* gas-phase reaction TiEt(NMe2)3 → Ti(NMe2)3 + Et: a collision-limit estimate on CCSD(T)//PBE0-D3(BJ) (remark: not checked against measurements) upper bound on log10(k∞/s⁻¹) at 200 °C -9.7, upper bound on log10(k∞/s⁻¹) at 300 °C -4.6, upper bound on log10(k∞/s⁻¹) at 400 °C -1.1
* gas-phase reaction Hf(MeCp)2Me(OMe) → Hf(MeCp)2Me + OMe: a collision-limit estimate on ωB97M-V//PBE0-D3(BJ) (remark: not checked against measurements) upper bound on log10(k∞/s⁻¹) at 200 °C -29.5, upper bound on log10(k∞/s⁻¹) at 300 °C -21.0, upper bound on log10(k∞/s⁻¹) at 400 °C -15.0
* the gas-phase reaction PMe2Ph → PMe2 + Ph: a collision-limit estimate on r2SCAN-D4//PBE0-D3(BJ) (remark: not checked against measurements) upper bound on log10(k∞/s⁻¹) at 200 °C -16.2, upper bound on log10(k∞/s⁻¹) at 300 °C -10.0, upper bound on log10(k∞/s⁻¹) at 400 °C -5.7
* gas-phase reaction BH3(OMe2) → BH3 + Me2O: a collision-limit estimate on ωB97M(2)//PBE0-D3(BJ) (remark: not checked against measurements) upper bound on log10(k∞/s⁻¹) at 200 °C 8.4, upper bound on log10(k∞/s⁻¹) at 300 °C 9.9, upper bound on log10(k∞/s⁻¹) at 400 °C 11.0
* gas-phase reaction Cr(CO)5(SMe2) → Cr(CO)5 + Me2S: a collision-limit estimate on ωB97M-V//PBE0-D3(BJ) (remark: not checked against measurements) upper bound on log10(k∞/s⁻¹) at 200 °C 4.4, upper bound on log10(k∞/s⁻¹) at 300 °C 6.9, upper bound on log10(k∞/s⁻¹) at 400 °C 8.6
* gas-phase reaction Hf(NH2)(OMe)3 → Hf(NH2)(OMe)2 + OMe: a collision-limit estimate on ωB97M-V//PBE0-D3(BJ) (remark: not checked against measurements) upper bound on log10(k∞/s⁻¹) at 200 °C -34.6, upper bound on log10(k∞/s⁻¹) at 300 °C -25.2, upper bound on log10(k∞/s⁻¹) at 400 °C -18.6
* the gas-phase reaction NH2Cl → NHCl + H: a collision-limit estimate on ωB97M-V//PBE0-D3(BJ) (remark: not checked against measurements) upper bound on log10(k∞/s⁻¹) at 200 °C -25.7, upper bound on log10(k∞/s⁻¹) at 300 °C -18.3, upper bound on log10(k∞/s⁻¹) at 400 °C -13.0
* gas-phase reaction [InCl2(SMe)]2 → 2 InCl2(SMe): a collision-limit estimate on r2SCAN-D4//PBE0-D3(BJ) (remark: not checked against measurements) upper bound on log10(k∞/s⁻¹) at 200 °C 1.1, upper bound on log10(k∞/s⁻¹) at 300 °C 4.4, upper bound on log10(k∞/s⁻¹) at 400 °C 6.7
* the gas-phase reaction ZrCl(OMe)3 → Zr(OMe)3 + Cl: a collision-limit estimate on ωB97M(2)//PBE0-D3(BJ) (remark: not checked against measurements) upper bound on log10(k∞/s⁻¹) at 200 °C -37.4, upper bound on log10(k∞/s⁻¹) at 300 °C -27.7, upper bound on log10(k∞/s⁻¹) at 400 °C -20.9
* gas-phase reaction Cu(acac)(vtms) → Cu(acac) + SiMe3(vinyl), acac: acetylacetonato, vtms: vinyltrimethylsilane: a collision-limit estimate on r2SCAN-D4//PBE0-D3(BJ) (remark: not checked against measurements) upper bound on log10(k∞/s⁻¹) at 200 °C -3.6, upper bound on log10(k∞/s⁻¹) at 300 °C 0.5, upper bound on log10(k∞/s⁻¹) at 400 °C 3.3
* gas-phase reaction BiCl2Br → BiCl2 + Br: a collision-limit estimate on ωB97M-V//PBE0-D3(BJ) (remark: not checked against measurements) upper bound on log10(k∞/s⁻¹) at 200 °C -9.7, upper bound on log10(k∞/s⁻¹) at 300 °C -5.1, upper bound on log10(k∞/s⁻¹) at 400 °C -1.9
* gas-phase reaction Sn(dmamp)2 → Sn(dmamp) + dmamp, dmamp: 1-dimethylamino-2-methyl-2-propoxo: a collision-limit estimate on r2SCAN-D4//PBE0-D3(BJ) (remark: not checked against measurements) upper bound on log10(k∞/s⁻¹) at 200 °C -16.9, upper bound on log10(k∞/s⁻¹) at 300 °C -10.2, upper bound on log10(k∞/s⁻¹) at 400 °C -5.4
* gas-phase reaction AlMe3(NHMe2) → AlMe3 + HNMe2: a collision-limit estimate on r2SCAN-D4//PBE0-D3(BJ) (remark: not checked against measurements) upper bound on log10(k∞/s⁻¹) at 200 °C 5.9, upper bound on log10(k∞/s⁻¹) at 300 °C 8.0, upper bound on log10(k∞/s⁻¹) at 400 °C 9.5
* the gas-phase reaction Co(iPrCp)2 → Co(iPrCp) + iPrCp: a collision-limit estimate on ωB97M(2)//PBE0-D3(BJ) (remark: not checked against measurements; far from the other functionals; a ground state's spin is unsure) upper bound on log10(k∞/s⁻¹) at 200 °C -30.1, upper bound on log10(k∞/s⁻¹) at 300 °C -21.0, upper bound on log10(k∞/s⁻¹) at 400 °C -14.6
* gas-phase reaction [Y(NEt2)3]2 → 2 Y(NEt2)3: a collision-limit estimate on r2SCAN-D4//PBE0-D3(BJ) (remark: not checked against measurements) upper bound on log10(k∞/s⁻¹) at 200 °C -1.7, upper bound on log10(k∞/s⁻¹) at 300 °C 2.1, upper bound on log10(k∞/s⁻¹) at 400 °C 4.8
* gas-phase reaction AlCl3(PH3) → AlCl3 + PH3: a collision-limit estimate on CCSD(T)//PBE0-D3(BJ) (remark: not checked against measurements) upper bound on log10(k∞/s⁻¹) at 200 °C 9.0, upper bound on log10(k∞/s⁻¹) at 300 °C 10.4, upper bound on log10(k∞/s⁻¹) at 400 °C 11.4